GGA-PBE run on PtRuGeSi [P2_1, No. 4] (remark: without LO-TO splitting) finished: highest phonon wavenumber at q = 0 (without LO–TO splitting) = 333 cm⁻¹
SevenNet-l3i5 (machine-learned potential) run on NbYO4 [P2_1, No. 4] (remark: without LO-TO splitting) finished: highest phonon wavenumber at q = 0 (without LO–TO splitting) = 726 cm⁻¹; vs lab value: NbYO4 (M fergusonite (monoclinic), C2/c): highest zone-centre phonon = 815 cm⁻¹ (powder, Raman-active modes only, Raman spectroscopy)